Calculated properties

| Formula | Symmetry | Case | Theory | Result | expt. |
|---|---|---|---|---|---|
| Na3As-type Li₃P | - | - | DFT (r2SCAN) | crystallographic density Dx 1.47 g/cm³; energy above the convex hull of competing phases -114 meV/atom; atomisation energy per atom 2.83 eV per atom | density 1.43 g/cm³ (Na3As type, 298 K) |
| monoclinic Sc₂ZrO₅ | C2/c | - | DFT (r2SCAN) | crystallographic density Dx 4.59 g/cm³; energy above the convex hull of competing phases 58 meV/atom; atomisation energy per atom 7.25 eV per atom | - |
| ZrAsF | P2 | - | r²SCAN+rVV10 | crystallographic density Dx 6.06 g/cm³; energy above the convex hull of competing phases 96 meV/atom; atomisation energy per atom 5.62 eV per atom; electronic DOS g(EF) 0.18 per eV per atom | - |
| monoclinic Sc₃O₅ | C2/c | - | DFT (r2SCAN) | crystallographic density Dx 3.94 g/cm³; energy above the convex hull of competing phases 110 meV/atom; atomisation energy per atom 6.79 eV per atom | - |
| monoclinic Au₂VSb | C2/m | - | r²SCAN+rVV10 | crystallographic density Dx 11.64 g/cm³; energy above the convex hull of competing phases 323 meV/atom; atomisation energy per atom 3.66 eV per atom; electronic DOS g(EF) 0.29 per eV per atom | - |
| monoclinic CuAuSe₂ | C2/m | - | r²SCAN+rVV10 | crystallographic density Dx 8.85 g/cm³; electronic DOS g(EF) 0.264 per eV per atom | - |
| triclinic Ni₂Rh₂O₅ | P1 | - | r²SCAN+U | crystallographic density Dx 7.43 g/cm³; energy above the convex hull of competing phases 47 meV/atom | - |
| AuAl3S5 | P21/m | no spin | r²SCAN+rVV10 | crystallographic density Dx 4.26 g/cm³; atomisation energy per atom 4.43 eV per atom | - |
| cubic LiTcO₄ | F4̄3m | - | DFT (r2SCAN) | crystallographic density Dx 1.88 g/cm³; energy above the convex hull of competing phases 27 meV/atom; atomisation energy per atom 4.97 eV per atom | - |
| monoclinic Ca₃Al₂As₄ | C2/m | - | r²SCAN+rVV10 | crystallographic density Dx 3.69 g/cm³; energy above the convex hull of competing phases -26 meV/atom; atomisation energy per atom 4.09 eV per atom | Ca3Al2As4 (C2/c): density 3.71 g/cm³ (X-ray density, X-ray diffraction) |
| monoclinic SrW₂Ni | P2₁/m | - | DFT (r2SCAN) | crystallographic density Dx 9.41 g/cm³; energy above the convex hull of competing phases 90 meV/atom; atomisation energy per atom 5.53 eV per atom; electronic DOS g(EF) 0.59 per eV per atom | - |
| cubic MnO | Pm3̄n | - | r²SCAN+U | crystallographic density Dx 3.61 g/cm³; energy above the convex hull of competing phases 101 meV/atom | MnO (Fm-3m): density 5.4 g/cm³ (given as specific gravity) |
| orthorhombic Bi₂SiO₅ | Cmc2₁ | - | DFT (r2SCAN) | crystallographic density Dx 7.82 g/cm³; energy above the convex hull of competing phases 11 meV/atom; atomisation energy per atom 4.91 eV per atom | - |
| hexagonal Mg₄HgO₅ | P6₃/mmc | - | r²SCAN+rVV10 | crystallographic density Dx 5.87 g/cm³; energy above the convex hull of competing phases 130 meV/atom; atomisation energy per atom 4.61 eV per atom | - |
| TiIn2Ge | Pmmn | - | DFT (r2SCAN) | crystallographic density Dx 6.77 g/cm³; atomisation energy per atom 3.62 eV per atom; electronic DOS g(EF) 0.46 per eV per atom | - |
| orthorhombic MnFe₆In₃GaTiO₁₈ | Pnn2 | - | r²SCAN+U | crystallographic density Dx 5.58 g/cm³; energy above the convex hull of competing phases 63 meV/atom | - |
| W2FePd | Pmm2 | - | DFT (r2SCAN) | crystallographic density Dx 15.14 g/cm³; energy above the convex hull of competing phases 327 meV/atom; atomisation energy per atom 5.91 eV per atom; electronic DOS g(EF) 0.53 per eV per atom | - |
| orthorhombic Mg₂Sc₂Se₅ | C222 | - | r²SCAN+rVV10 | crystallographic density Dx 4.41 g/cm³; energy above the convex hull of competing phases 5 meV/atom; atomisation energy per atom 4.59 eV per atom | - |
| Nb3Fe8Zn | P3m1 | - | DFT (PBEsol) | crystallographic density Dx 8.97 g/cm³; energy above the convex hull of competing phases -2 meV/atom; electronic DOS g(EF) 0.88 per eV per atom | - |
| cubic Y₄Sb₃As | Pm3̄m | - | r²SCAN+rVV10 | crystallographic density Dx 5.83 g/cm³; energy above the convex hull of competing phases 43 meV/atom; atomisation energy per atom 5.07 eV per atom; electronic DOS g(EF) 0.09 per eV per atom | - |
| orthorhombic NaFeGe | Pmmn | - | DFT (r2SCAN) | crystallographic density Dx 4.35 g/cm³; energy above the convex hull of competing phases 114 meV/atom; atomisation energy per atom 3.24 eV per atom; electronic DOS g(EF) 0.32 per eV per atom | - |
| tetragonal YCo₃Si | P4/nmm | - | DFT (r2SCAN) | crystallographic density Dx 6.71 g/cm³; energy above the convex hull of competing phases 14 meV/atom; atomisation energy per atom 5.01 eV per atom; electronic DOS g(EF) 0.51 per eV per atom | - |
| tetragonal VTe | P4/nmm | - | r²SCAN+rVV10 | crystallographic density Dx 5.79 g/cm³; energy above the convex hull of competing phases 310 meV/atom; atomisation energy per atom 4.02 eV per atom | - |
| trigonal Zn₃In₂O₄ | P3̄m1 | - | DFT (r2SCAN) | crystallographic density Dx 6.32 g/cm³; energy above the convex hull of competing phases 12 meV/atom; atomisation energy per atom 3.71 eV per atom; electronic DOS g(EF) 0.07 per eV per atom | - |